DFT-r2SCAN predicts that the P 2p core level of tetragonal Pt5GaP in P4/mmm, tetragonal (reference: CoP, in space group 62) has a BE relative to EF of 130.71 eV, a core-electron binding energy shift (ΔCEBE) of 1.21 eV, a core-level shift in the initial-state approximation of 0.94 eV and a core-hole screening contribution to the binding energy shift of 0.27 eV.
DFT-r2SCAN gives the Si 2p core level of Pd2Si in P-62m (reference: silicon, in space group 227) a BE relative to EF of 99.57 eV, a core-electron binding energy shift (ΔCEBE) of 0.78 eV, a core-level shift in the initial-state approximation of 1.13 eV and a core-hole screening contribution to the binding energy shift of -0.35 eV.
DFT-r2SCAN predicts that the O 1s core level of tetragonal Ba3Ta5O15 in P4/mbm, tetragonal (reference: IrO2, in space group 136) has a BE relative to EF of 531.00 eV, a core-electron binding energy shift (ΔCEBE) of 1.00 eV, a core-level shift in the initial-state approximation of 0.07 eV and a core-hole screening contribution to the binding energy shift of 0.93 eV.
DFT-r2SCAN predicts that the Si 2p core level of orthorhombic ordered TiGe0.5Si1.5 in Pmmn, orthorhombic (reference: silicon, in space group 227) has a BE relative to EF of 99.24 eV, a core-electron binding energy shift (ΔCEBE) of 0.45 eV, a core-level shift in the initial-state approximation of 0.83 eV and a core-hole screening contribution to the binding energy shift of -0.38 eV.
DFT-HSE06 predicts that the Ge 3d5/2 core level of triclinic ordered TiGe0.125Si0.875 in P-1, triclinic has a BE relative to EF of 28.87 eV.
DFT-HSE06 predicts that the Ni 2p3/2 core level of monoclinic Y4Mg3Ni2 in P2/m, monoclinic has a BE relative to EF of 850.38 eV.
DFT-r2SCAN predicts that the Ti 2p core level of Ti3GaC2 MAX phase (reference: titanium, in space group 194) has a BE relative to EF of 453.99 eV, a core-electron binding energy shift (ΔCEBE) of 0.19 eV, a core-level shift in the initial-state approximation of -0.12 eV and a core-hole screening contribution to the binding energy shift of 0.31 eV.
r2SCAN+U gives the Sr 3d5/2 core level of Sr4V3O10 in Immm a BE relative to EF of 132.98 eV.